First-principles data

At the HSE level, V_Zn^{0} in CsCuSe2Zn [Cmme] (30 atoms per supercell, pure elements as reference) (remark: doubtful: it includes the strain energy of another functional's geometry) shows a defect formation energy of 3.33 eV.
According to LDA, the (100) surface of CaFeIrP2 [I-4m2] (3.9 Å film) has an electronic DOS in a window of about ±0.2 eV centered on the Fermi energy of 0.914 states/eV per atom and a spin polarization near EF of -24.79 %.
According to BLYP, Ag3Pt [P-6m2] has an electronic DOS in a window of about ±0.4 eV centered on the Fermi energy of 0.372 states/eV per atom.
At the MS-PBEl level, an AsFeMn(110) slab [F-43m] (3.8 Å slab) (remark: doubtful) shows an electronic DOS in a window of about ±0.2 eV centered on the Fermi energy of 0.423 states/eV per atom, a spin polarization near EF of 33.33 % and a largest single-site spin moment (m_max) of 3.417 μ_B.
At the r²SCAN level, In_Mg in wurtzite MgTe (1 in every 18 substituted) shows a substitution energy of 2.11 eV.
According to HISS, a Ge3RhSr(100) slab [I4mm] (8.8 Å slab) (remark: doubtful: it includes the strain energy of another functional's geometry) has a surface energy per unit area of 0.95 J/m^2.
According to r²SCAN, MgTiZr2 [P4/mmm] has a lattice parameter a of 3.038 Å and a c of 9.376 Å.
According to GGA-PBEsol, AlHfIr2Sr [I-4m2] has an elastic tensor component C33 of 198.2 GPa, an elastic tensor component C44 of 36.87 GPa, a ν_VRH of 0.353, a polycrystalline longitudinal sound velocity of 4.029 km s⁻¹, a transverse sound velocity vt of the polycrystalline aggregate of 1.921 km s⁻¹ and an elastic Debye temperature θD of 235.6 K.